Within vdW-DF3-opt2, a neutral vacant sulfur site (site 1 of 6) in trigonal Pt3Nb2S6Se4 (space group P3m1, trigonal) (simulation box of 45 atoms) is found to have a density of states within about 0.4 eV of the Fermi energy of 0.269 states/eV per atom.